First-principles data

compound & space group & method & result \\
\hline
cesium zinc iodide CsZnI3 & Cmc21 & r2SCAN+rVV10 & mean electron effective mass 0.41 m_e \\
Rb2CuClF3 & Aea2 & DFT (r2SCAN) & effective density of valence states at 300 K 1.1e+21 per cm³; distance to the next valence band of its spin 0.00 eV; distance to the valence top of the other spin 0.02 eV \\
Fr4TlSbCl12 & P4/mmm & r2SCAN+rVV10 & quadrupole coupling size (Sb) 11.0 MHz; highest NQR line (Sb) 3.29 MHz \\
scandium iridium gallium silicide Sc2Ir4GaSi3 & P-4m2 & DFT (r2SCAN) & mean Bader charge (Sc) 1.71 e; mean Bader charge (Ir) -1.98 e; mean Bader charge (Ga) 0.58 e; mean Bader charge (Si) 1.30 e \\